DFT results

Crystal  Symmetry  Method  Calculated bandgap [eV]  observed
FeNb2O6  Pbcn  HSE06  2.00  optical gap = 2.08 eV (columbite, Fe2+ to Nb5+ charge-transfer transition)